Task: estimate the DFT-LDA result for Nb2W2CN (I-4m2, no. 119) (remark: doubtful: it includes the strain energy of another functional's geometry).
Answer: enthalpy of formation -0.56 eV per atom

Task: estimate the rev-vdW-DF2 result for BaAu2SiTe3Se (Cm).
Answer: enthalpy of formation -0.50 eV per atom

Task: estimate the GAM result for IrSiTe (P21/c, no. 14).
Answer: enthalpy of formation -0.20 eV per atom

Task: estimate the rev-vdW-DF2 result for CaLaRu2Sn2 (P4mm, no. 99).
Answer: enthalpy of formation -0.34 eV per atom

Q: What does GGA-PBEsol give for TiRuO3 (R-3, no. 148)?
A: The enthalpy of formation is -1.94 eV per atom.

Q: What does r2SCAN+SOC give for Sn2Pb3Si3 (Amm2, no. 38)?
A: The enthalpy of formation is 0.30 eV per atom.

Q: What does r²SCAN give for CdLaCuGa2 (I-4m2, no. 119)?
A: The enthalpy of formation is -0.47 eV per atom.

Task: estimate the rMS-RPBEl result for ordered ReSe1.5Te0.5 (P-6m2, no. 187) (remark: doubtful: it includes the strain energy of another functional's geometry).
Answer: enthalpy of formation 0.10 eV per atom

Q: What does rev-vdW-DF2 give for Ca2PdSi (Amm2, no. 38)?
A: The enthalpy of formation is -0.59 eV per atom.

Task: estimate the DFT-LDA result for YSeH (P63/mmc, no. 194).
Answer: enthalpy of formation -1.58 eV per atom

Task: estimate the rMS-RPBEl result for Pb2VO4 (I4/mmm, no. 139).
Answer: enthalpy of formation -1.42 eV per atom

Task: estimate the r²SCAN result for L12 NbRh3.
Answer: enthalpy of formation -0.58 eV per atom